With RPBE//rev-vdW-DF2, we obtain for SiH<sub>3</sub>SiH<sub>2</sub>(ad) on a Ru(0001) slab preloaded with 1.9 acac ligands per nm² (1.59 nm² cell, acac: acetylacetonate) (remark: the same calculation in rev-vdW-DF2 missed its lab check on clean surfaces; an adsorbate has partly split; an adsorbed state may be short-lived) an energy of formation from SiH<sub>4</sub>(g) and H<sub>2</sub>(g) of -2.93 eV.